Computed values

Formula & Case & Theory & Mean bond length from W to the ligand's phenolic O [angstrom] & Mean length of the bonds between W and the ligand's endocyclic N [angstrom] & Mean W=O distance [angstrom] & W–O(H) bond length (avg.) [angstrom] & Total number of HBs donated to the outer solvating waters & nHB accepted from outer-shell waters \\
\hline
aqueous [WO3(C9H6NO)(OH)]²⁻ & octahedral, singlet, ligand bound by 1 phenolic O and 1 ring N; ligand, in any protonation state: 8-hydroxyquinolinate & B3LYP-D4/C-PCM with 12 explicit outer waters & 2.163 & 2.357 & 1.792 & 2.078 & 1 & 8 \\